{"compound": "epitaxial V film lattice-matched in plane to the bare TaC(100) substrate", "method": "DFT (PBEsol)", "remark": "the same calculation in r2SCAN+rVV10 missed its lab check on wetting; the program warned about an electronic state", "binding energy per atom of the first monolayer against free atoms (positive if bound) [eV]": 5.04}
{"compound": "pseudomorphic Pt film on Rh(110)", "method": "DFT (PBEsol)", "remark": "the same calculation in r2SCAN+rVV10 missed its lab check on wetting; the program warned about an electronic state", "binding energy per atom of the first monolayer against free atoms (positive if bound) [eV]": 6.74}